Simulation summary

1. NbMoSe$_{4}$ [Pm]: r²SCAN+D3(BJ) E$_{form}$ -0.86 eV per atom
2. LuGe$_{3}$ [Cmcm]: r²SCAN+SOC E$_{form}$ -0.41 eV per atom
3. Pd$_{12}$InSn$_{2}$ [I4/m]: DFT (r2SCAN) E$_{form}$ -0.41 eV per atom
4. HgZn2S2Te [P3m1]: DFT-PBEsol E$_{form}$ -0.43 eV per atom